Compound & Space group & System & Functional & Remark & Result \\
\hline
HfZrO4 & Pc & W on Hf's site, polar orthorhombic phase, Hf and Zr in alternate (001) planes, charge +1, spin 1/2, about C1 symmetry & PBEsol on HSE06 geometries & - & net spin on all the Hf atoms 0.01 electrons; net spin on all the O atoms 0.25 electrons; net spin on all the W atoms 0.68 electrons; net spin on all the Zr atoms 0.06 electrons \\
monoclinic hafnium dioxide & - & Hf-site vanadium, +2 charge state, S = 1/2, symmetry close to C1 & PBEsol on HSE06 geometries & a lower, rearranged state exists & net spin on all the Hf atoms -0.02 electrons; net spin on all the O atoms 1.03 electrons; net spin on all the V atoms -0.01 electrons \\